Calculations on a (110) slab of B6 O13 Zn4 [#217] (terminated by a half-occupied layer of Zn over 3 O, from the bulk band edges) with r2SCAN yield an ionization potential (IP) of 7.79 eV. Calculations on the (30-1) surface of ZnBeSe2 [Cm] (ending in Zn2Be2Se3 over Se, from the bulk band edges) with HSE06 yield an ionization potential (IP) of 6.33 eV. With r²SCAN+rVV10, we obtain for a (101̄1) slab of Cs₃Bi₂Br₉ (cesium bismuth bromide) [#164] (terminated by a half-occupied layer of Br over CsBr, from the bulk band edges) an ionization potential (IP) of 6.32 eV. With HSE06, we obtain for the (110) surface of GdVO4 [I41/amd] (ending in 2 O over GdV, from the bulk band edges) an ionization potential (IP) of 8.79 eV.